Simulation summary

crystal & space group & theory & plasma energy ħω_p [eV] & rms Fermi velocity ⟨v_F²⟩^(1/2) [×10⁵ m/s] & bulk resistivity × electron mean free path [×10⁻¹⁶ Ω m²] & minimum unscreened plasma frequency [eV] & Drude plasma energy (maximum over directions) [eV] & resistivity × MFP along the best axis [×10⁻¹⁶ Ω m²] \\
\hline
YMn4S8 & R-3m & r²SCAN & 1.96 & 2.53 & 34.7 & 1.49 & 2.16 & 29.8 \\
CaInSn & P6$_3$/mmc & r²SCAN & 1.55 & 4.84 & 105 & 1.54 & 1.57 & 104 \\
AuCa₃N & Pnma, no. 62 & r²SCAN & 3.08 & 3.96 & 22.7 & 2.93 & 3.16 & 22.1 \\
CrMn$_6$P$_4$ & P$\bar{6}$m2 & r²SCAN & 2.37 & 2.80 & 27.4 & 2.29 & 2.53 & 21.7 \\
Ca$_3$MnAl$_3$Si$_2$ & P$\bar{6}$2m & r²SCAN & 2.56 & 4.22 & 34.4 & 2.34 & 2.66 & 33.1 \\
MgAg$_{12}$Al$_3$ & P4/mmm & r²SCAN & 7.60 & 11.4 & 10.1 & 7.36 & 7.72 & 9.68 \\
HfAgB & Cmcm & r²SCAN & 4.22 & 6.10 & 17.6 & 2.19 & 5.27 & 10.9 \\
Ni$_3$CuGa$_2$ & P4/mmm & r²SCAN & 5.95 & 5.92 & 8.86 & 4.62 & 6.51 & 7.36 \\